{"formula": "La2LuAlO6", "sg": "C2/m", "xc": "DFT-PBEsol", "density [g/cm³]": 7.593, "mean distance to the nearest neighbour [Å]": 2.034, "lattice constant a [Å]": 9.666, "lattice constant b [Å]": 5.588, "lattice constant c [Å]": 5.654, "β of the conventional cell [°]": 124.4}
{"formula": "Sn4TeS3Se4", "sg": "P3m1", "xc": "PBE+D3(BJ)", "electron effective mass [electron masses]": 0.32}